Computed values

MnTa2Te4 (C2/m) / r2SCAN / ΔHf -0.42 eV per atom